DFT results

TaNbSeSTe2 (space group P3m1), 2 + 2 superlattice by rev-vdW-DF2 → heat of formation -0.68 eV/atom
CsSnClIBr (space group Pmmm), 2 + 2 superlattice by DFT (PBEsol) → heat of formation -1.27 eV/atom
Cs2V2I3Br3 (space group P-6m2), 1 + 1 superlattice by RPBE (remark: doubtful: it includes the strain energy of another functional's geometry) → heat of formation -1.35 eV/atom
ZrSeTe, freestanding sheet by DFT-LDA (remark: doubtful: it includes the strain energy of another functional's geometry) → heat of formation -0.93 eV/atom
PdSnTe₂ (space group P2₁/m) by r2SCAN+rVV10 (remark: doubtful: it includes the strain energy of another functional's geometry) → heat of formation -0.22 eV/atom
BaSrMoWO6 (space group P4mm), 1 + 1 superlattice by r2SCAN meta-GGA (remark: doubtful: it includes the strain energy of another functional's geometry) → heat of formation -2.62 eV/atom
Si₃Ge₃Sn₂ (space group Pc), 2 + 2 superlattice by DFT (PBEsol) → heat of formation 0.11 eV/atom
PbGeSe₂Te, freestanding sheet by MACE-MPA-0 (machine-learned potential) (remark: doubtful: it includes the strain energy of another functional's geometry) → heat of formation -0.17 eV/atom
ZnInPS (space group R3m) by BLYP → heat of formation -0.56 eV/atom
CdHgSSe (space group R3m) by PBE+D3(BJ) → heat of formation -0.39 eV/atom
HfZrN2 (space group C2/m) by r2SCAN+rVV10 (remark: doubtful: it includes the strain energy of another functional's geometry) → heat of formation -2.07 eV/atom
Al₂SbAs (space group Pmc2₁), 1 + 1 superlattice by PBE+D3(BJ) → heat of formation -0.22 eV/atom